Computed values

| Compound | Space group | Theory | Average distance from the Ga site to its first coordination shell [Å] |
|---|---|---|---|
| Ga4Te2SeS | Cm | PBEsol | 3.233 |